{"formula": "a free-standing (111) film of 6 cation layers cut from polar orthorhombic (Pca21) Hf0.5Zr0.5O2", "case": "polar axis c, Hf and Zr in alternate planes, bare", "xc": "PBEsol in Quantum ESPRESSO on r2SCAN+rVV10 geometries", "remark": "not checked against measurements; includes the effect of the field from its faces' net charge", "excess energy per surface area (mean of both faces, relative to the crystal) [J/m²]": 1.386}